Formula; Space group; Theory; Volume-normalized absorption cross section of a small nanosphere in water (400–700 nm) [μm²/μm³]; Volume-normalized absorption cross section of a small nanosphere in water (700–1350 nm) [μm²/μm³]
YPtIn6; P4/mmm, No. 123; r²SCAN; 10; 4.1